Calculated properties

1. Cu$_2$InAlS$_4$ in P$\bar{3}$m1: r2SCAN+D3(BJ) m$_e$* 0.34 mₑ
2. zirconium(IV) silicate in Cmmm, in the ZrGeO$_4$ lattice: GGA-PBEsol m$_e$* 0.49 mₑ
3. HfSiC$_2$ in R3m: GGA-PBE (remark: doubtful) m$_e$* 0.63 mₑ
4. Rb2AgI3 in P-3m1: TPSS m$_e$* 0.34 mₑ
5. Ba3SnTi2O9 in Cmm2: GGA-PBEsol m$_e$* 1.06 mₑ
6. phenacite-type trigermanium tetranitride: r2SCAN+D3(BJ) m$_e$* 0.23 mₑ
7. CdSn$_3$O$_4$, sheet, -1% in-plane uniaxial strain perpendicular to the shortest lattice vector: GGA-PBEsol (remark: doubtful) m$_e$* 2.53 mₑ
8. YScAl$_2$O$_6$ in P$\bar{3}$m1: GGA-PBEsol m$_e$* 0.42 mₑ
9. KBr$_2$Cl in P4/mmm: GGA-PBEsol m$_e$* 0.27 mₑ
10. zinc telluride in F$\bar{4}$3m: GGA-PBEsol m$_e$* 0.09 mₑ; vs lab value: electron mass 0.12 m_e (cubic (Td), single crystal)
11. ordered Sn$_{0.25}$Si$_{0.75}$O$_2$ in P2/m: r²SCAN m$_e$* 0.45 mₑ
12. alpha-antimony sesquioxide: DFT-LDA m$_e$* 0.67 mₑ
13. PbFCl-type SrFCl, biaxial ε$_∥$ = +2.4%, (001) plane: r²SCAN m$_e$* 0.55 mₑ
14. LaY$_4$N$_5$ in R$\bar{3}$m: r²SCAN m$_e$* 0.21 mₑ
15. Ag2TaNbO6 in R-3: GGA-PBE m$_e$* 0.46 mₑ
16. Sc$_2$GaAl$_3$N$_6$ in Cm, under uniaxial strain of -1% in the [001] direction: DFT-LDA m$_e$* 0.30 mₑ
17. ordered GaSe$_{0.75}$S$_{0.25}$ in P3m1, biaxial ε$_∥$ = -1%, (0001) plane: optB86b-vdW m$_e$* 0.13 mₑ
18. HgZn$_3$S$_3$Se in P3m1: GGA-PBE m$_e$* 0.10 mₑ
19. NbVO$_5$ in Cc, under uniaxial strain of +4.5% in the [001] direction: GGA-PBE (remark: doubtful) m$_e$* 1.54 mₑ
20. ordered In$_{0.5}$Al$_{0.5}$N in Pm: GGA-PBE (remark: doubtful) m$_e$* 0.23 mₑ
21. LiHO in Pmc2$_1$: r²SCAN m$_e$* 0.54 mₑ
22. Ga$_3$PAs$_2$ in P3m1: GGA-PBE m$_e$* 0.04 mₑ
23. ordered MoS$_{0.5}$Se$_{1.5}$ in Pmn2$_1$, biaxial ε$_∥$ = -0.8%, (001) plane: r2SCAN+D3(BJ) (remark: doubtful) m$_e$* 0.56 mₑ
24. ordered Hf$_{0.5}$Ti$_{0.5}$O$_2$ in I$\bar{4}$m2, biaxial ε$_∥$ = +2.4%, (001) plane: DFT-LDA m$_e$* 0.72 mₑ
25. BaAl$_2$HfO$_6$ in R32: vdW-DF m$_e$* 0.65 mₑ
26. 4H-germanium carbide: SCAN m$_e$* 0.32 mₑ
27. GaAl$_6$P$_7$ in Cm, biaxial ε$_∥$ = -3%, (010) plane: GGA-PBEsol m$_e$* 0.33 mₑ
28. Mo$_4$S$_4$SeTe$_3$ in Pm, biaxial ε$_∥$ = -0.5%, (001) plane: PBE+D3(BJ) m$_e$* 0.66 mₑ
29. Sr$_2$ZrPbO$_6$ in P4/mmm: GGA-PBE m$_e$* 0.21 mₑ
30. ordered Zr$_{0.5}$Ti$_{0.5}$O$_2$ in P$\bar{4}$m2, under an applied pressure of 2 GPa: GGA-PBE (remark: doubtful) m$_e$* 1.04 mₑ
31. Mg$_6$HgTe$_7$ in R3m: GGA-PBE m$_e$* 0.12 mₑ
32. ordered PbS$_{0.5}$Se$_{0.5}$ in P4/nmm: r²SCAN m$_e$* 0.16 mₑ